## Ga4 Se1 Y3 (space group R3̄m), spin-orbit: if heavy
phonons alone in r2SCAN, at 300 K results
phonon contribution to the electrical resistivity at 300 K at the r2SCAN level, with any spin-orbit coupling (SOC) correction included: 34.03 μΩ-cm
conduction-electron mean free path at 300 K calculated with r2SCAN plus any correction for spin-orbit interaction: 8.0 nm

## Fe2 Ru1 Te6 (space group P3̄1m)
r²SCAN results
bulk modulus B0: 101 GPa

## zirconium sesquioxide (space group P4̄m2)
r2SCAN with the coupling to phonons results
electronic specific heat coefficient γ calculated with r2SCAN: 2.15 mJ/(mol K²)

## As6 Co2 Cs3 Fe4 (space group Immm)
r²SCAN results
ΔEf: -0.37 eV atom⁻¹

## Ba1 La2 O4 (space group Fd3̄m), (2 1 1) facet
r²SCAN results
remark: may be polar
surface energy σ: 0.92 J m⁻²

## Mo2 Tc1 (space group I4/mmm)
anisotropic Eliashberg theory in r2SCAN results
Tc within anisotropic Migdal-Eliashberg theory at the r2SCAN level: 16.7 K

## Cu2GaRhO4 (space group P-3m1)
r2SCAN+U results
bulk modulus B0: 173 GPa

## Ge1 Si1 W1 (space group P4/nmm)
GGA-PBEsol results
net magnetic moment μ: 0.00 μB/atom

## Al1 K1 O16 Ti7 (space group Pm)
B3LYP results
ε(0): 18.8

## TiWO5 (space group P-1)
HSE results
electronic dielectric constant: 5.34
frequency of the softest optical mode at the Brillouin-zone center: 87 cm⁻¹
highest phonon frequency at Γ with the non-analytical term correction: 1028 cm⁻¹
static birefringence: 2.89
lowest IR-active phonon frequency: 207 cm⁻¹

## Cd2 O8 Te3 (space group P1)
AMSET without the carriers' screening of phonons (r2SCAN's bands fitted to HSE06's, with spin-orbit coupling) results
relative contribution of polar optical phonons to electron scattering in the pure crystal at 900 K: 96 %
AMSET n-type PF_best/PF_worst at 900 K and the optimal doping for the best axis: 4.5
(S²σ)_max along the best-performing axis (n-type, T = 900 K, AMSET): 3.1 μW/(cm K²)
electron conductivity σn at 900 K (10¹⁹ electrons/cm³, AMSET): 1 S/cm
μe (n = 10¹⁹ cm⁻³, 900 K, AMSET): 1 cm²/(V s)

## Al1 Ge2 Hf1 Ta4 (space group I4/mcm)
r²SCAN results
current spin polarisation (positive for majority spin): 0.00 %
smallest principal value of the plasma frequency tensor: 2.79 eV
highest Drude plasma frequency along any direction: 3.03 eV
ρλ product: 22.1 10⁻¹⁶ Ω m²
product of bulk resistivity and mean free path along the most favourable axis: 20.6 10⁻¹⁶ Ω m²
ρ × λ (worst-case axis): 25.9 10⁻¹⁶ Ω m²